Calculated properties

monoclinic HfO2 (space group #14), substitutional C on the O site adjacent to substitutional Ca on the Hf site (C_O–Ca_Hf), charge 0, spin 1, on the O site with 3 Hf at a mean 2.08 Å, about C1 symmetry, nucleus: Hf with 6 O at 2.02 to 2.28 Å and 1 C at 2.51 Å, 2.51 Å from the atom with the most spin by r2SCAN on HSE06 geometries → Voronoi atomic spin population ρ 0.077 electrons